Calculated properties

ordered Sn0.25Ge0.75F2 (C2, no. 5) by GGA-PBE -> theoretical density 3.571 g/cm^3, average distance from each atom to its closest neighbor 1.941 Å, unit-cell parameter a 7.486 Å, unit cell dimension b 7.320 Å, cell length c 8.294 Å, conventional unit cell angle β 90.93 °
CoCuAl2(100) (Pmn2_1, no. 31), 6.2 Å film by GGA-PBEsol -> DOS within ~0.2 eV of E_F 0.688 states/eV per atom
SrCaPbSnO6 (Cm, no. 8) by PBE+D3(BJ) -> E_f -2.02 eV/atom
Ga5As4Sb (Imm2), (100) surface, 6.1 Å film by PBE0@PBE -> computed energy band gap 1.31 eV
Sn2SSe (R-3m), (11-20) surface, 8.4 Å film by HSE -> E_vac − E_CBM 3.56 eV
ordered Mg0.2Zn0.8S(11-20) (R3m, no. 160), 3.9 Å film by HSEsol -> computed minimum direct energy gap 4.154 eV
alpha-titanium sesquioxide(0001), 9.3 Å film by PBE+U -> electron work function 3.49 eV; vs lab value: Ti2O3 (R-3c): work function = 3.9 eV (single crystal, (10-12) face, UHV cleaved)
GaCo, (110) thin film, about 12 Å thick, with Al for the outermost Ga by revPBE -> computed energy band gap 0.00 eV